compound, symmetry, theory, lowest q = 0 optical phonon frequency ν_opt (minus sign if imaginary) [1/cm]
Sc5Pd4Al, "P4/mmm, #123", DFT-PBEsol, 54.95
Hf6CN5, "Cmmm, #65", DFT-PBEsol, 128.7
Sc6SiTe5, "C2/m, #12", DFT-PBEsol, 59.41
Sr2N2Cl, "C2/c, #15", DFT-PBEsol, 77.92
Zr3NiCu2Al3, "P-62m, #189", SevenNet-l3i5 (machine-learned potential), 103.3
Ba4Mg5Y, "P4/mmm, #123", DFT-PBEsol, 36.58
VW4Si10, Fmmm, DFT-PBEsol, 91.13
Au2AgZn, "R-3m, #166", SevenNet-l3i5 (machine-learned potential), 44.54
TaW3, "Immm, #71", EAM (force field), 117.4
FePd2Au, "P4/mmm, #123", DFT-PBEsol, 84.95
Ba2HfS2Se2, "I4/mmm, #139", DFT-PBEsol, 55.34
Ti4MoN4, "I4/m, #87", PET-MAD-S 1.6 (machine-learned potential), 150.7